Computed values

Calculations on monoclinic MoNbSe$_{6}$W (Cm) with HSE06+D3(BJ) yield a theoretical VBM–CBM gap of 0.00 eV. Calculations on trigonal Ba$_{2}$MgSn$_{6}$ (P$\bar{3}$m1) with DFT-PBEsol yield a V/N of 29.2 Å³ per atom. Calculations on a sheet of CeH2P2O6 (P-3m1) (3 layers thick) with r2SCAN+D3(BJ) yield a VBM depth below vacuum of 7.01 eV. Calculations on the (100) surface of RuPtNi2 (I-4m2) (3.6 Å film) with hybrid DFT (HSE06) yield a net spin moment of 1.14 Bohr magnetons per atom.